Calculated properties

Q: What does HSE06 on r2SCAN geometries give for an O atom (bonded to 2 In, 1 Ga and 1 Zn; 2.76 Å from the defect) at an O vacancy holding one H (charge +1; as H on metal; the missing O was bonded to 2 Ga and 1 Zn; nearest metals Ga at 1.8 Å, Zn at 2.0 Å, Ga at 2.8 Å, In at 2.9 Å and In at 3.4 Å) in a-InGaZnO4 (remark: such values missed their lab check; a learned potential made the glass; includes a lasting rearrangement of the glass; the sign means little, as η is near 1)?
A: The ¹⁷O quadrupole coupling constant (C_Q) is -3.17 MHz.